First-principles data

r2SCAN+rVV10 run on WNi₄Al₃ (I4/mmm, no. 139), -1% [001] uniaxial strain finished: electronic DOS in a window of about ±0.2 eV centered on the Fermi energy = 0.479 states/eV per atom, strain energy per atom = 0.523 meV atom⁻¹, uniaxial stress (tension positive) = -1.579 GPa
DFT-LDA run on ordered Sr₀.₅Ca₀.₅AuGa (P3̄m1, no. 164), [0001] axis strained by -3%, remaining dimensions unchanged (remark: doubtful: the k-mesh, or the interpolation on it, may be too coarse) finished: electronic DOS in a window of about ±0.2 eV centered on the Fermi energy = 0.563 states/eV per atom
AM05 run on Zr₂PtPd₃Si₄ (P4̄m2, no. 115) finished: electronic DOS in a window of about ±0.2 eV centered on the Fermi energy = 0.471 states/eV per atom
TASK run on Zr3Pt2Si4 (C2/m), -0.75% biaxial strain in the (010) plane finished: electronic DOS in a window of about ±0.2 eV centered on the Fermi energy = 0.248 states/eV per atom